olivine-type Mn₂GeSe₄ | HSE06 hybrid DFT | theoretical band gap 1.32 eV
Ag₂AlBS₄ [I4̄] | B3LYP | theoretical band gap 3.39 eV